Computed values

Crystal  Space group  Method  Volume [Å³ per atom]
MnCo<sub>4</sub>Al<sub>2</sub>In  Pmmm, orthorhombic  PBEsol  12.1